First-principles data

PW91 predicts that a neutral missing nickel atom in CdI2-type NiTe2 (27 atoms per supercell) has a DOS near EF (about ±0.4 eV) of 0.568 states/eV per atom. DFT-PBE predicts that Nb1 O4 Ti1 (space group Cmmm, orthorhombic) (remark: doubtful) has a DOS near EF (about ±0.4 eV) of 0.487 states/eV per atom. DFT-r2SCAN predicts that Si4 Ti1 V1 (space group Amm2, orthorhombic) has a DOS near EF (about ±0.4 eV) of 0.434 states/eV per atom. DFT-PBEsol predicts that a neutral missing lanthanum atom (next to 2 Al, 8 La and 2 Mg) in Al1 La6 Mg1 (space group P4/mmm, tetragonal) (32 atoms per supercell) has a DOS near EF (about ±0.4 eV) of 1.321 states/eV per atom. DFT-r2SCAN predicts that N3 Nb1 Ti2 (space group I4/mmm, tetragonal) has a DOS near EF (about ±0.4 eV) of 0.423 states/eV per atom. DFT-PBEsol gives a carbon dopant on a nitrogen site (next to 5 Hf and 1 Ti) in Hf1 N2 Ti1 (space group P4/nmm, tetragonal) (with 25% carbon) a DOS near EF (about ±0.4 eV) of 0.346 states/eV per atom. DFT-r2SCAN predicts that a tin dopant on an antimony site (site 2 of 2) in As1 Ga2 Sb1 (space group R3m, rhombohedral) (1 out of 8) has a DOS near EF (about ±0.4 eV) of 0.082 states/eV per atom. DFT-PBE predicts that a lead dopant on a titanium site (site 1 of 2) in C1 Hf3 N4 Ti2 (space group R3m, rhombohedral) (with 16.7% lead) has a DOS near EF (about ±0.4 eV) of 0.313 states/eV per atom.